Computed values

Task: estimate the r2SCAN+DMFT at 600 K with a fixed double counting, paramagnetic result for Co₁₃Ir₄B₂ (Cmmm) (double counting: fixed, bands: r2scan, kelvin: 600).
Answer: paramagnetic DMFT band gap 0.0 eV

Task: estimate the r2SCAN+DMFT at 600 K with a fixed double counting, paramagnetic result for CoNi₃ (P6₃/mmc) (double counting: fixed, bands: r2scan, kelvin: 600).
Answer: paramagnetic DMFT band gap 0.0 eV

Task: estimate the PBEsol+DMFT at 600 K with a fixed double counting, paramagnetic result for ThFe2GeC (P63/mmc).
Answer: paramagnetic DMFT band gap 0.0 eV, mass enhancement m*/m from DFT+DMFT 1.70, Sommerfeld parameter γ per f.u. in dynamical mean-field theory (DMFT) 18.2 mJ/(mol K²), maximum instantaneous local moment along a single axis (DMFT) 1.96 μ_B and largest screened local moment along one axis from paramagnetic DMFT 0.60 μ_B

Q: What does r2SCAN+DMFT at 600 K with a fixed double counting, paramagnetic give for FeCoAl2 (I4/mmm) (double counting: fixed, bands: r2scan, kelvin: 600)?
A: The paramagnetic DMFT band gap is 0.0 eV, the largest screened local moment along one axis from paramagnetic DMFT is 0.48 μ_B and the maximum instantaneous local moment along a single axis (DMFT) is 1.64 μ_B.

Task: estimate the PBEsol+DMFT at 600 K with a fixed double counting, paramagnetic result for Ti₉Co₈Sn₃C₆ (P4/mmm) (double counting: fixed, bands: pbesol, kelvin: 600).
Answer: paramagnetic DMFT band gap 0.0 eV, mass enhancement m*/m from DFT+DMFT 1.83, Sommerfeld parameter γ per f.u. in dynamical mean-field theory (DMFT) 110.8 mJ/(mol K²), largest screened local moment along one axis from paramagnetic DMFT 0.48 μ_B and maximum instantaneous local moment along a single axis (DMFT) 1.60 μ_B

Task: estimate the PBEsol+DMFT at 600 K with a fixed double counting, paramagnetic result for CdTi₂Se₄ (C2/m).
Answer: paramagnetic DMFT band gap 0.0 eV, mass enhancement m*/m from DFT+DMFT 1.60, Sommerfeld parameter γ per f.u. in dynamical mean-field theory (DMFT) 32.6 mJ/(mol K²), maximum instantaneous local moment along a single axis (DMFT) 1.58 μ_B and largest screened local moment along one axis from paramagnetic DMFT 0.53 μ_B

Q: What does r2SCAN+DMFT at 600 K with a fixed double counting, paramagnetic give for MnPd4H (C222)?
A: The paramagnetic DMFT band gap is 0.0 eV, the maximum instantaneous local moment along a single axis (DMFT) is 4.22 μ_B and the largest screened local moment along one axis from paramagnetic DMFT is 4.15 μ_B.

Q: What does r2SCAN+DMFT at 600 K with a fixed double counting, paramagnetic give for LiMn₂Hg (Fm-3m) (double counting: fixed, bands: r2scan, kelvin: 600)?
A: The paramagnetic DMFT band gap is 0.0 eV, the largest screened local moment along one axis from paramagnetic DMFT is 3.68 μ_B and the maximum instantaneous local moment along a single axis (DMFT) is 3.78 μ_B.

Q: What does PBEsol+DMFT at 600 K with a fixed double counting, paramagnetic give for NiPd₅ (P-6m2) (double counting: fixed, bands: pbesol, kelvin: 600)?
A: The paramagnetic DMFT band gap is 0.0 eV, the mass enhancement m*/m from DFT+DMFT is 1.52, the Sommerfeld parameter γ per f.u. in dynamical mean-field theory (DMFT) is 47.8 mJ/(mol K²), the largest screened local moment along one axis from paramagnetic DMFT is 0.65 μ_B and the maximum instantaneous local moment along a single axis (DMFT) is 1.09 μ_B.

Q: What does r2SCAN+DMFT at 600 K with a fixed double counting, paramagnetic give for Ho₃Mn₃Fe₈B₄ (P6/mmm) (double counting: fixed, kelvin: 600) (remark: 4f levels left out; 4f moments left out)?
A: The paramagnetic DMFT band gap is 0.0 eV and the largest screened local moment along one axis from paramagnetic DMFT is 1.63 μ_B.

Task: estimate the PBEsol+DMFT at 600 K, paramagnetic result for CrTiNb₈O₇ (P4/mmm) (double counting: following, bands: pbesol, kelvin: 600).
Answer: paramagnetic DMFT band gap 0.0 eV, DMFT persistent local moment 2.06 μ_B and DMFT local moment μ_loc (instantaneous) 2.84 μ_B

Task: estimate the r2SCAN+DMFT at 600 K with a fixed double counting, paramagnetic result for Nb₁₂Mn₃Fe (Fm-3) (double counting: fixed, bands: r2scan, kelvin: 600).
Answer: paramagnetic DMFT band gap 0.0 eV, mass enhancement m*/m from DFT+DMFT 1.33, Sommerfeld parameter γ per f.u. in dynamical mean-field theory (DMFT) 44.0 mJ/(mol K²), largest screened local moment along one axis from paramagnetic DMFT 0.83 μ_B and maximum instantaneous local moment along a single axis (DMFT) 2.30 μ_B

Task: estimate the r2SCAN+DMFT at 600 K with a fixed double counting, paramagnetic result for Mn₄Al₃Si₅ (C2) (double counting: fixed, bands: r2scan, kelvin: 600).
Answer: paramagnetic DMFT band gap 0.0 eV, mass enhancement m*/m from DFT+DMFT 1.45, Sommerfeld parameter γ per f.u. in dynamical mean-field theory (DMFT) 35.5 mJ/(mol K²), largest screened local moment along one axis from paramagnetic DMFT 0.51 μ_B and maximum instantaneous local moment along a single axis (DMFT) 1.87 μ_B

Q: What does PBEsol+DMFT at 600 K with a fixed double counting, paramagnetic give for Ti₃CrMn₂C (Fd-3m) (double counting: fixed, bands: pbesol, kelvin: 600)?
A: The paramagnetic DMFT band gap is 0.0 eV, the mass enhancement m*/m from DFT+DMFT is 1.71, the Sommerfeld parameter γ per f.u. in dynamical mean-field theory (DMFT) is 30.5 mJ/(mol K²), the largest screened local moment along one axis from paramagnetic DMFT is 1.02 μ_B and the maximum instantaneous local moment along a single axis (DMFT) is 2.37 μ_B.

Q: What does r2SCAN+DMFT at 600 K with a fixed double counting, paramagnetic give for Fe₄C (P6₁22) (double counting: fixed, kelvin: 600)?
A: The paramagnetic DMFT band gap is 0.0 eV.

Task: estimate the r2SCAN+DMFT at 600 K with a fixed double counting, paramagnetic result for FeN (F-43m) (double counting: fixed, bands: r2scan, kelvin: 600).
Answer: paramagnetic DMFT band gap 0.0 eV, mass enhancement m*/m from DFT+DMFT 1.45, Sommerfeld parameter γ per f.u. in dynamical mean-field theory (DMFT) 4.3 mJ/(mol K²), largest screened local moment along one axis from paramagnetic DMFT 0.32 μ_B and maximum instantaneous local moment along a single axis (DMFT) 1.80 μ_B

Task: estimate the r2SCAN+DMFT at 600 K with a fixed double counting, paramagnetic result for CoMo6Te6 (C2/m) (double counting: fixed, bands: r2scan, kelvin: 600).
Answer: paramagnetic DMFT band gap 0.0 eV, largest screened local moment along one axis from paramagnetic DMFT 1.75 μ_B and maximum instantaneous local moment along a single axis (DMFT) 1.87 μ_B

Task: estimate the r2SCAN+DMFT at 600 K with a fixed double counting, paramagnetic result for Fe4CuAl5 (P4/m) (double counting: fixed, bands: r2scan, kelvin: 600).
Answer: paramagnetic DMFT band gap 0.0 eV, largest screened local moment along one axis from paramagnetic DMFT 0.82 μ_B and maximum instantaneous local moment along a single axis (DMFT) 1.78 μ_B

Task: estimate the r2SCAN+DMFT at 600 K with a fixed double counting, paramagnetic result for Li8LuScTi4Te13 (P3m1).
Answer: paramagnetic DMFT band gap 0.0 eV, maximum instantaneous local moment along a single axis (DMFT) 1.82 μ_B and largest screened local moment along one axis from paramagnetic DMFT 1.25 μ_B

Task: estimate the PBEsol+DMFT at 600 K with a fixed double counting, paramagnetic result for FePdSb4 (P21212) (double counting: fixed, kelvin: 600).
Answer: paramagnetic DMFT band gap 0.0 eV, mass enhancement m*/m from DFT+DMFT 1.43, Sommerfeld parameter γ per f.u. in dynamical mean-field theory (DMFT) 5.1 mJ/(mol K²), largest screened local moment along one axis from paramagnetic DMFT 0.45 μ_B and maximum instantaneous local moment along a single axis (DMFT) 1.77 μ_B

Task: estimate the r2SCAN+DMFT at 600 K with U = 5.7 eV, paramagnetic result for Ti₂O₃ (Pbcn) (u: 5.7, double counting: following, bands: r2scan, kelvin: 600).
Answer: paramagnetic DMFT band gap 0.0 eV, largest screened local moment along one axis from paramagnetic DMFT 0.72 μ_B and maximum instantaneous local moment along a single axis (DMFT) 1.31 μ_B
In experiments on Ti2O3 (α, R-3c), the band gap is 0.1 eV (approximate value).

Task: estimate the PBEsol+DMFT at 600 K with a fixed double counting, paramagnetic result for Ni₂FeSe₃ (Pmmn) (double counting: fixed, kelvin: 600).
Answer: paramagnetic DMFT band gap 0.0 eV, DMFT persistent local moment 2.00 μ_B and DMFT local moment μ_loc (instantaneous) 2.51 μ_B

Q: What does r2SCAN+DMFT at 600 K with a fixed double counting, paramagnetic give for Ta₄Nb₂Fe₇H₃ (R32) (double counting: fixed, bands: r2scan, kelvin: 600)?
A: The paramagnetic DMFT band gap is 0.0 eV and the largest screened local moment along one axis from paramagnetic DMFT is 0.94 μ_B.

Q: What does PBEsol+DMFT at 600 K with a fixed double counting, paramagnetic give for SrFe₄C₃ (P4/mmm) (double counting: fixed, bands: pbesol, kelvin: 600)?
A: The paramagnetic DMFT band gap is 0.0 eV, the mass enhancement m*/m from DFT+DMFT is 1.83, the Sommerfeld parameter γ per f.u. in dynamical mean-field theory (DMFT) is 51.1 mJ/(mol K²), the largest screened local moment along one axis from paramagnetic DMFT is 0.66 μ_B and the maximum instantaneous local moment along a single axis (DMFT) is 1.87 μ_B.

Task: estimate the PBEsol+DMFT at 600 K with a fixed double counting, paramagnetic result for Mn₃FeNiSi₅ (P2₁2₁2₁) (double counting: fixed, bands: pbesol, kelvin: 600).
Answer: paramagnetic DMFT band gap 0.0 eV, mass enhancement m*/m from DFT+DMFT 1.77, Sommerfeld parameter γ per f.u. in dynamical mean-field theory (DMFT) 49.3 mJ/(mol K²), largest screened local moment along one axis from paramagnetic DMFT 0.87 μ_B and maximum instantaneous local moment along a single axis (DMFT) 2.04 μ_B

Task: estimate the PBEsol+DMFT at 600 K with a fixed double counting, paramagnetic result for Ca₂CoSn₅ (I-42d) (double counting: fixed, bands: pbesol, kelvin: 600).
Answer: paramagnetic DMFT band gap 0.0 eV, mass enhancement m*/m from DFT+DMFT 1.13, Sommerfeld parameter γ per f.u. in dynamical mean-field theory (DMFT) 7.2 mJ/(mol K²), largest screened local moment along one axis from paramagnetic DMFT 0.12 μ_B and maximum instantaneous local moment along a single axis (DMFT) 1.35 μ_B

Task: estimate the PBEsol+DMFT at 600 K with a fixed double counting, paramagnetic result for ScFeAl2 (Cmcm) (double counting: fixed, bands: pbesol, kelvin: 600).
Answer: paramagnetic DMFT band gap 0.0 eV, mass enhancement m*/m from DFT+DMFT 1.71, Sommerfeld parameter γ per f.u. in dynamical mean-field theory (DMFT) 19.4 mJ/(mol K²), largest screened local moment along one axis from paramagnetic DMFT 0.93 μ_B and maximum instantaneous local moment along a single axis (DMFT) 1.93 μ_B

Q: What does PBEsol+DMFT at 600 K with a fixed double counting, paramagnetic give for Nb₃Mn (Pm-3n) (double counting: fixed, bands: pbesol, kelvin: 600)?
A: The paramagnetic DMFT band gap is 0.0 eV, the mass enhancement m*/m from DFT+DMFT is 1.87, the Sommerfeld parameter γ per f.u. in dynamical mean-field theory (DMFT) is 20.0 mJ/(mol K²), the DMFT persistent local moment is 1.51 μ_B and the DMFT local moment μ_loc (instantaneous) is 2.6 μ_B.

Q: What does PBEsol+DMFT at 600 K with a fixed double counting, paramagnetic give for MgFeAs (P4/nmm) (double counting: fixed, kelvin: 600)?
A: The paramagnetic DMFT band gap is 0.0 eV, the largest screened local moment along one axis from paramagnetic DMFT is 2.30 μ_B and the maximum instantaneous local moment along a single axis (DMFT) is 2.54 μ_B.

Task: estimate the PBEsol+DMFT at 600 K with a fixed double counting, paramagnetic result for Ti4CrMnInSb (Pmm2) (double counting: fixed, bands: pbesol, kelvin: 600).
Answer: paramagnetic DMFT band gap 0.0 eV, mass enhancement m*/m from DFT+DMFT 1.89, Sommerfeld parameter γ per f.u. in dynamical mean-field theory (DMFT) 47.0 mJ/(mol K²), DMFT persistent local moment 1.71 μ_B and DMFT local moment μ_loc (instantaneous) 2.77 μ_B

Q: What does PBEsol+DMFT at 600 K with a fixed double counting, paramagnetic give for NiPt₂ (Immm) (double counting: fixed, bands: pbesol, kelvin: 600)?
A: The paramagnetic DMFT band gap is 0.0 eV, the mass enhancement m*/m from DFT+DMFT is 1.40, the Sommerfeld parameter γ per f.u. in dynamical mean-field theory (DMFT) is 20.7 mJ/(mol K²), the largest screened local moment along one axis from paramagnetic DMFT is 0.30 μ_B and the maximum instantaneous local moment along a single axis (DMFT) is 1.07 μ_B.

Q: What does PBEsol+DMFT at 600 K, paramagnetic give for NaMn₆N₉ (P-62m) (double counting: following, bands: pbesol, kelvin: 600)?
A: The paramagnetic DMFT band gap is 0.0 eV, the mass enhancement m*/m from DFT+DMFT is 1.60, the Sommerfeld parameter γ per f.u. in dynamical mean-field theory (DMFT) is 39.3 mJ/(mol K²), the largest screened local moment along one axis from paramagnetic DMFT is 0.60 μ_B and the maximum instantaneous local moment along a single axis (DMFT) is 2.02 μ_B.